Calculated properties

formula & space group & functional & Fermi-surface-averaged spin splitting in r²SCAN [meV] \\
\hline
BaIrGe$_{2}$Sb & I4mm & r²SCAN with spin-orbit coupling & 130 \\
PdPbSb & P2$_{1}$3 & r²SCAN with spin-orbit coupling & 61 \\
Pd$_{2}$Bi$_{2}$Sb & R3m & r²SCAN with spin-orbit coupling & 176 \\
SrAu$_{3}$Ge & P4mm & r²SCAN with spin-orbit coupling & 177 \\
MgRhIr$_{2}$ & Imm2 & r²SCAN with spin-orbit coupling & 105 \\
BaAgBi$_{3}$ & I4mm & r²SCAN with spin-orbit coupling & 180 \\
AuSnSe & P2$_{1}$3 & r²SCAN with spin-orbit coupling & 21 \\
BaGa3Sn & I4mm & r²SCAN with spin-orbit coupling & 19 \\
NbWMoRe & F$\bar{4}$3m & r²SCAN with spin-orbit coupling & 23 \\
NaPtGe$_{3}$ & I4mm & r²SCAN with spin-orbit coupling & 149 \\
BaPdSb & P213 & r²SCAN with spin-orbit coupling & 32 \\
Hf$_{2}$H & P3m1 & r²SCAN with spin-orbit coupling & 75 \\